According to PBE0-D3(BJ) on r2SCAN+rVV10 geometries, one He atom in La2O3 in non-crystalline form (most stable site in a single supercell, center 2.63 Å from the nearest unperturbed host atom, shortest guest–host distance d(He–O) = 2.67 Å) (remark: not checked against measurements; a learned potential made the glass; a structure isn't fully relaxed) has a gas insertion energy E_ins (w.r.t. the free gas, negative for binding) of 0.07 eV.
According to RPBE at r2SCAN's lattice, a boron atom occupying a silicon lattice site complexed with an oxygen atom occupying a carbon lattice site in 3C-SiC (3C polytype, charge +1, C3v symmetry) has an average B–C bond length over 3 bonds to the defect B of 1.632 Å and an average O–Si bond length over 3 bonds to the defect O of 1.860 Å.
At the PBEsol on HSE06 geometries level, substitutional oxygen complexed with substitutional sulfur in diamond (C) (charge +1, spin 1/2, about Cs symmetry, nucleus: C with 4 C at 1.54 to 1.55 Å, 2.51 Å from the atom with the most spin, mean of 2 alike) shows an isotropic ¹³C hyperfine coupling constant of 15.3 MHz, a dipolar part of the ¹³C hyperfine interaction, (A∥ − A_iso)/2 of 1.36 MHz and an atomic spin population (Voronoi partitioning) of 0.010 electrons.
At the harmonic transition-state theory on optB88-vdW//rev-vdW-DF2 level, the reaction cyclo[CCHCHCHCH]* → CHCHCHCHC* on Si-terminated HfSi(210) (axes b < c < a) (remark: the same calculation in rev-vdW-DF2 missed its lab check on barriers; a much lower path may exist) shows a 200 °C forward rate constant, log10(k/s⁻¹) of -5.3, a 300 °C forward rate constant, log10(k/s⁻¹) of -2.0, a 400 °C forward rate constant, log10(k/s⁻¹) of 0.3 and a log10(k_rev/s⁻¹) at 300 °C of 0.0.
At the r²SCAN level, cleavage on the (01-12) plane of IrAl3 (space group P63/mmc) (Na3As-type structure, cut between atomic planes 0.89 Å apart, with Ir and Al outermost on both sides) shows a broken-bond density of 43.8 per nm² and a constrained (uniaxial-strain) modulus M normal to the plane of 242 GPa.
According to HSE06, Nb on Hf's site next to Y on Hf's site in monoclinic HfO2 (space group P21/c) (charge -1, spin 1/2, about C1 symmetry, nucleus: Hf with 7 O at 2.01 to 2.28 Å, 3.4 Å from the atom with the most spin) (remark: hardly checked against measurements for such a metal; the isotropic part lacks core polarization) has a ¹⁷⁷Hf Fermi contact hyperfine interaction of 5.84 MHz and a ¹⁷⁷Hf dipolar HFC A_dip (A∥ = A_iso + 2A_dip) of 0.50 MHz.
At the harmonic transition-state theory on r2SCAN+rVV10//rev-vdW-DF2 level, the reaction SiOCH(CH3)2* → CH3CH(CH3)O* + Si* on Si/Ti-terminated C54-TiSi2(131) (axes a < b < c) (remark: the same calculation in rev-vdW-DF2 missed its lab check on barriers) shows a 200 °C forward rate constant, log10(k/s⁻¹) of 11.2, a 300 °C forward rate constant, log10(k/s⁻¹) of 11.5, a 400 °C forward rate constant, log10(k/s⁻¹) of 11.7 and a log10 of the reverse rate coefficient in s⁻¹ per surface site at 300 °C, for unit coverages of the reacting species of 7.3.
At the LC-ωPBE-D3(BJ)/SMD//B3LYP-D4 level, the In–O bond-breaking reaction between HF2⁻ and In(OH)2(H2O)-OSi(OH)3 (indium silicate in the cluster approximation) under aqueous conditions (pathway with the entering group first bound to the metal, at 1 M etchant with 3 more explicit waters) (remark: this method missed its lab check; the change with temperature is unreliable; the metal has fewer neighbors than in many solids, so may react far more easily than its film; the metal may hold too few waters; ωB97M-V's barriers on metals are below measured ones; forms with a further bridge, which can be much lower, were left out) shows a log10 of the Eyring rate constant per bond (s⁻¹) at 80 °C and 1 M etchant of 7.7.
At the HSE06+rVV10 on r2SCAN+rVV10 geometries level, one ruthenium atom on a free-standing graphene sheet with a 21.8° tilt boundary of 5- and 7-membered carbon rings (remark: the same calculation in r2SCAN+rVV10 missed its lab check) shows a ΔE at the most stable site, relative to an adatom on the defect-free sheet of -0.29 eV.
According to HSE06, an aluminum atom occupying a zirconium lattice site complexed with a titanium atom occupying a hafnium lattice site in ordered Hf0.5Zr0.5O2 (space group Pc) (polar orthorhombic phase, Hf and Zr in alternate (001) planes, charge 0, spin 1/2, about C1 symmetry, nucleus: Al with 6 O at 1.92 to 1.98 Å, part of the defect, 1.97 Å from the atom with the most spin) (remark: a lower, rearranged state exists) has a ²⁷Al CQ of 3.42 MHz, an EFG asymmetry parameter η of 0.45, an atomic spin population (Voronoi partitioning) of -0.008 electrons, a s-orbital spin population in the atom's PAW sphere of -0.003 electrons, a PAW-sphere p spin population of the atom of -0.004 electrons and an atomic d spin population ρd (PAW sphere) of -0.001 electrons.
According to PBEsol, the band of the antisymmetric Si-C stretch of CH3 bonded to Si (mixed with the rock of CH3 bonded to Si; skeletal bend at Si bonded to two C and two O; one mode per cell) at the reacting site after the step O-H* + SiMe3(OEt) → O-SiMe2(OEt)* + CH4 on α-cristobalite SiO2(101) with 4.9 single silanols per nm² (1.6 nm² cell) (remark: not checked against measurements; the product may have lower forms) has an IIR per cell (E ⊥ surface) of 9.9 km/mol.
At the r²SCAN level, Nb on Zr's site in monoclinic ZrO2 (space group P21/c) (net spin 1 μB at charge 0 and 2 μB at charge -1) (remark: the host also self-traps holes; such values missed their lab check) shows a luminescence band width at 0 K for capture of a hole by the defect with charge -1 of 0.52 eV.
At the ωB97M(2) with measured sublimation enthalpies level, deposition of solid W from gaseous W(CO)6 and H2O2 by W(CO)6 + 3 H2O2 → W + 6 CO2 + 3 H2, with all other species gaseous (remark: the same calculation in ωB97M-V missed its lab check) shows an enthalpy of reaction at 298 K of -10.07 eV.
At the HSE06 level, Gd- and F-doped o-HfO2 (Pca2₁), Gd on 12.5% of cation sites and F on 6.25% of anion sites (σ = 0, single SQS configuration, Hf28Gd4O60F4) (remark: not checked against measurements) shows a K_VRH of 210 GPa and a shear modulus (Voigt–Reuss–Hill average) of 105 GPa.
At the r2SCAN ΔSCF on r2SCAN+rVV10 geometries level, an N atom (in C6H18N3Sn; bonded to 2 C and Sn) of reacted Sn(NMe2)4 (split into C6H18N3Sn (on Ta) and C2H6N (on Ta)) on clean c-TaN(100) with a distorted structure (adsorbed at a surface density of 0.65 × 10¹⁴ per cm²) (remark: its lab check passed, but had no case like this; the thin slab distorts; the surface is metastable, as it has a lower form; the slab is probably too thin, so it may be 0.4 eV off; other products may be lower; the hole is probably overscreened in this small cell) shows a N 1s core-level binding energy relative to EF (calibrated against one experimental peak) of 398.84 eV, a ΔBE(N 1s) vs. the substrate peak of 0.41 eV and a final-state contribution to the N 1s core-level shift relative to the substrate peak of 1.59 eV.
According to r2SCAN+rVV10, layered hexagonal GaN alloyed with In (8.33% of the cation sublattice), flat layers imposed (on a wurtzite-phase (0001) template at +2% epitaxial strain, single quasirandom Ga44In4N48 supercell) has an ECN of Ga of 3.2, a d_mean(Ga), bond length of 1.885 Å, an ECN of In of 3.9, a d_mean(In), bond length of 2.101 Å, an ECN of N of 3.1 and a d_mean(N), bond length of 1.893 Å.